{"compound": "dimerized (100) face of Si₀.₅Ge₀.₅, each dimer carrying OH on its silicon atom and H on its germanium atom, with the OH groups zigzagging from side to side along the row", "system": "surface Ge atom (bonded to H, Si and Ge, and to Mo of the adsorbate; 1.4 Å below the adsorbate-free surface's top heavy atom) beside reacted MoF6 (split into F5Mo (on Ge) and F (on Si)), at a coverage of 0.82/nm²", "method": "r²SCAN ΔSCF on r²SCAN+rVV10 geometries", "remark": "its lab check passed, but had no case like this; one random arrangement of the alloy; a 3p hole stands in for the 3d one; other products may be lower", "initial-state part of the Ge 3d5/2 shift (relative to the substrate's own line) [eV]": 0.11}
{"compound": "(101) surface of α-cristobalite SiO₂ with a single-silanol density of 4.9 nm⁻²", "system": "Ge atom (in C8H24GeO2SbSi2; bonded to 2 O and Sb, and to O of the surface) of the adsorbed product of the step O-Ge(OMe)3* + Sb(SiMe3)3 → O-Ge(OMe)2(Sb(SiMe3)2)* + SiMe3(OMe) (earlier: Ge(OMe)4 binds at O-H and loses OMe as MeOH), at a coverage of 0.61/nm²", "method": "r²SCAN ΔSCF on r²SCAN+rVV10 geometries", "remark": "not checked against measurements; a 3p hole stands in for the 3d one; the product may have lower forms", "initial-state part of the Ge 3d5/2 shift (relative to Ge bonded to 4 O in gaseous Ge(OMe)4) [eV]": 0.91}